formula & symmetry & case & functional & remark & result \\
\hline
sapphire (aluminium oxide) & - & Al interstitial, q = -1, point group C1 & HSE06 at r2SCAN's lattice & the structure may be metastable in r2SCAN & mean distance from Al to 3 O neighbours (for the defect's Al) 1.906 Å \\
vanadium mononitride & P-6m2 & Ni in solid solution, Δμ_i ≤ 0 and vacancy E_f ≥ 0 as the only bounds on the rich limits, no limits from other compounds & optB86b-vdW on r2SCAN geometries & not checked against measurements & equilibrium activation energy of diffusion as an interstitial, from its most stable site (V-rich) 6.33 eV; equilibrium activation energy of diffusion as an interstitial, from its most stable site (N-rich) 9.07 eV \\
I/Rh(100) with 0.9 I atoms nm⁻² adsorbed on the originally clean surface & - & 1.15 nm² supercell & RPBE//r2SCAN+rVV10 & r2SCAN+rVV10 missed its lab check on level shifts & work function 4.65 eV; change in work function from the unmodified surface -0.27 eV \\
amorphous SiO2 terminated with 2.1 OSiMe3 and 2.1 OH per nm² & - & C atom (in C5H8O2; bonded to 3 H and C; one of 2 alike) of reacted acetylacetone (enol) (turned into C6H11O2 (with CH3 from the slab, on Si)), adsorbed at a surface density of 0.69 × 10¹⁴ per cm² & r2SCAN ΔSCF on r2SCAN+rVV10 geometries & not checked against measurements; one small patch, and a learned potential made the glass; the surface is metastable, as it has a lower form; other products may be lower & core-level C 1s binding-energy shift (relative to C bonded to 3 H and C in gaseous Hacac, a mean over 2 such atoms) -1.60 eV; initial-state part of the C 1s shift (relative to C bonded to 3 H and C in gaseous Hacac, a mean over 2 such atoms) -0.74 eV; final-state (screening) part of the C 1s shift (relative to C bonded to 3 H and C in gaseous Hacac, a mean over 2 such atoms) -0.86 eV \\
elementary step SiH2Cl2* → SiH2Cl* + Cl* on the Si termination of TaSi2(10-12) at 7.9 nm⁻² Br precoverage & - & supercell area of 1.53 nm² & harmonic transition-state theory on optB88-vdW//rev-vdW-DF2 & the same calculation in rev-vdW-DF2 missed its lab check on clean surfaces' barriers; the surface itself rearranges; the layer rearranges into a lower form than its reference; the layer rearranges into a higher form than its reference, and a lower one may exist; an adsorbed state may be short-lived; the layer has a lower arrangement that the search missed; may include a further rebuilding of the surface; only an estimate, as no saddle converged & log10 of the backward rate constant in s⁻¹ (300 °C, per site at unit coverages) -3.0 \\
surface reaction CH3OH_ads → CH3O_ads + H_ads on Ir(111) with 3.9 × 10¹⁴ cm⁻² of preadsorbed CO & - & supercell area of 1.03 nm² & r2SCAN+rVV10//rev-vdW-DF2 & the same calculation in rev-vdW-DF2 missed its lab check on clean surfaces' barriers; any barrier to entering the layer is left out & energy of the transition state relative to the gas-phase reactant -0.03 eV \\
In-Ga-O in the amorphous phase (In:Ga at. ratio 2:1) & - & O atom (neighbours Ga at 1.90 Å (which has 5 O), Ga at 2.01 Å (5 O), In at 2.10 Å (6 O), In at 2.33 Å (6 O)), melt-quench model no. 8, without defects, 1 eV smearing, energy calibration from the experimental ZnO peak position & r2SCAN with half a core hole & such values missed their lab check; a learned potential made the glass & onset of the O K-edge absorption (where the cross-section reaches 0.25 Mb) 532.45 eV; centroid of the O K-edge absorption (over 528 to 548 eV) 539.02 eV; peak energy of the O K-edge absorption (1st of 3 peaks) 534.8 eV; peak energy of the O K-edge absorption (2nd of 3 peaks) 541.6 eV; peak energy of the O K-edge absorption (3rd of 3 peaks) 547.1 eV \\
GaN (wurtzite), Zn content 37.5% and Mo content 12.5% of cation sites & - & zero pressure, one Ga24Zn18Mo6N48 SQS & r2SCAN+rVV10 & only r2SCAN+rVV10 found the lowest electronic state & volume per cation site 23.68 Å³; c/a ratio 1.618; mean internal parameter u 0.3782 \\
a bilayer of PtSSe (Se-Pt-S from the bottom) on PtSSe (S-Pt-Se from the bottom) in AbC BcA stacking & - & sites lettered from the bottom, anions in capitals & rev-vdW-DF2 & not checked against measurements & valence band maximum relative to the vacuum above -6.299 eV; conduction band minimum relative to the vacuum above -5.265 eV \\
slab of Si(111) whose top-layer atoms are each capped with one H & - & etch step (*Si)3SiH + NF2(g) → (*Si)3Si• + NHF2(g) (NF2• taking H), cell area 1.15 nm² & HSE06-D3(BJ)//r2SCAN+rVV10 with a CCSD(T) cluster correction & this method missed its lab check on barriers; semilocal DFT tends to lower or remove radicals' barriers & activation barrier (from the adsorbed state) 0.71 eV; transition-state energy (relative to the separated reactants) 0.62 eV; reverse barrier (from the adsorbed products) 0.65 eV; overall barrier (largest rise from any state to a later one, desorption included) 0.71 eV \\
diamond-cubic Ge & Fd-3m & Co on Ge's site, at the measured lattice, charge 0, spin 1/2, about C3v symmetry, nucleus: Ge with 1 Co at 2.38 Å and 3 Ge at 2.44 to 2.47 Å, 2.38 Å from the atom with the most spin, mean of 3 alike & DD-PBE0 on HSE06 geometries & may be spin-contaminated & net spin on the atom (in its Voronoi cell) -0.047 electrons \\
prereaction complex for gas-phase formation of Ga(NH2)3 and CH4 from Ga(CH3)(NH2)2 and NH3 by protonolysis & - & 2S+1 = 1 & ωB97X-D3(BJ) & - & H-C distance (bond that the reaction forms) 3.29 Å; H-C Mayer bond order (bond that the reaction forms) 0.00 \\